First-principles data

| compound | case | theory | remark | result |
|---|---|---|---|---|
| non-crystalline Al2SiO5 | reaction Si-O + NH3 → Si-NH2 + H-O of one molecule with one Si-O bond, at one 1.6 Å bond picked for a low product, with the attacked Si bonded to 4 O, and the leaving O to 1 Si and 1 Al at an angle of 156° to the bond, in the product | r2SCAN+rVV10 | a learned potential made the glass; other bonds change too | distance from the attacked Si to the leaving O 3.22 Å; distance from the attacked Si to the molecule's N 1.80 Å; distance from the molecule's N to the transferred H 2.46 Å; distance from the leaving O to the transferred H 0.98 Å |
| amorphous Si4O5N2 | reaction Si-O + H2O → Si-OH + H-O of one molecule with one Si-O bond, at one 1.67 Å bond picked for a low product, with the attacked Si bonded to 3 O and 1 N, and the leaving O to 2 Si at an angle of 91° to the bond, at the transition state | r2SCAN+rVV10 | a learned potential made the glass; the highest of 3 saddles | distance from the attacked Si to the leaving O 2.20 Å; distance from the attacked Si to the molecule's O 1.84 Å; distance from the molecule's O to the transferred H 0.99 Å; distance from the leaving O to the transferred H 2.07 Å |
| porous low-k organosilicate glass (SiCOH) with two methyl groups per three Si atoms (simulated as Si27C18O45H54) | reaction Si-O + HCl → Si-Cl + H-O of one molecule with one Si-O bond, at one 1.63 Å bond picked for a low product, with the attacked Si bonded to 3 O and 1 C, and the leaving O to 2 Si at an angle of 151° to the bond, with the molecule beside it, before it reacts | r2SCAN+rVV10 | the glass is a bond-switching model | distance from the attacked Si to the leaving O 1.65 Å; distance from the attacked Si to the molecule's Cl 4.03 Å; distance from the molecule's Cl to the transferred H 1.31 Å; distance from the leaving O to the transferred H 1.84 Å |
| CH2-bridged OSG (SiCOH) with CH2 at 25% of the bridging sites (modeled as Si32C16O48H32) | reaction Si-O + HBr → Si-Br + H-O of one molecule with one Si-O bond, in the pre-reaction complex at one 1.63 Å bond selected for its low-energy transition state, attacked Si coordinated to 3 O and 1 C, leaving O to 2 Si at 130° to that bond | r2SCAN+rVV10 | the glass is a bond-switching model | distance from the attacked Si to the leaving O 1.65 Å; distance from the attacked Si to the molecule's Br 4.09 Å; distance from the molecule's Br to the transferred H 1.44 Å; distance from the leaving O to the transferred H 2.07 Å |